First-principles data

When SiH3I on Si-terminated TiSi(210) (b < c < a setting) is calculated with detailed balance with unit sticking on rev-vdW-DF2 (remark: this method missed its lab check on binding energies), the log10(k_des/s⁻¹) at 200 °C is -1.8, the log10(k_des/s⁻¹) at 300 °C is 1.4 and the log10(k_des/s⁻¹) at 400 °C is 3.7.
We ran r²SCAN+rVV10 on wurtzite AlN alloyed with Zn and V at 33.3% and 16.7% of the cation sites, respectively (no applied stress, one SQS realization with cell contents Al24Zn16V8N48) and found that its average Bader charge of Al is 2.50 e, its average Bader charge of V is 1.98 e, its average Bader charge of Zn is 1.12 e and its average Bader charge of N is -1.95 e.
We ran ωB97M-V//ωB97X-D3(BJ) on the formation of the RuBr(CO)2⁺/Br⁻ ion pair in electron collisions with free RuBr2(CO)2 molecules (remark: not checked against measurements) and found that its thermochemical onset at 0 K is 7.67 eV.
When isolated Ta atom on substrate-free 1T-TiS2 single layer with a cross-layer S vacancy pair on nearest-neighbour top and bottom sites is calculated with r²SCAN+rVV10 (remark: not checked against measurements; the empty opening is metastable; assumes that the spin changes freely; a lower state that displaces an atom of the sheet isn't counted), the penetration barrier through the sheet from the most stable site is 1.79 eV.
When the reaction Cl* + H* → HCl(g) (recombinative desorption) at the two atoms of one dimer (Si-Cl and Si-H) on Si0.75Ge0.25(001) 2×1 surface with spectator H adatoms away from the reaction site, its in-plane lattice fixed to that of Si (−1.0% strain) (2.36 nm² supercell) is calculated with r²SCAN+rVV10 (remark: one random arrangement of the alloy; the saddle may be that of another motion), the TS distance between the Cl and H atoms that become bonded is 1.28 Å, the d(Si–H) at the TS (bond cleaved) is 3.96 Å, the d(Si–Cl) at the TS (bond cleaved) is 3.00 Å and the lower bound on ν‡ (imaginary mode, absolute value) is 110 1/cm.
We ran HSE06 ΔSCF on r²SCAN geometries on an O atom (neighbours Ga at 1.82 Å (which has 4 O), Ga at 1.86 Å (4 O), Zn at 2.03 Å (4 O)) in amorphous In-Ga-Zn oxide (In:Ga:Zn = 1:1:2) (defect-free, quenched sample 5) (remark: not checked against measurements; a learned potential made the glass) and found that its O 1s BE shift vs. mean O BE of the defect-free film is 0.75 eV.
When a regular Al-O bond near the interface of Al2O3 on Ge(001) (0.9 Å into the amorphous Al2O3 from interface 1, the upper (001) face of Ge against Al2O3, total charge 0, reaction: Al-O + H2 → Al-H + H-O) is calculated with HISS (remark: one path at one site in one model; not checked against measurements), the IS energy referenced to the separated reactants, neutral site and gas-phase H2 is 0.10 eV, the apparent reaction barrier measured from the isolated neutral site and gaseous H2 is 2.33 eV and the relative energy of the final state (zero: separated neutral site and H2 gas molecule) is 2.24 eV.
When 3C-SiC (space group F-43m) doped with 1.8×10²¹ cm⁻³ Ga occupying 3.7% of the Si sites (neutral dopants arranged periodically, fixed undoped r2SCAN cell, without spin-orbit interaction) is calculated with TASK on r²SCAN geometries (remark: not checked against measurements), the VBM position above EF in the charged, jellium-compensated undoped cell with the same hole count is 0.187 eV.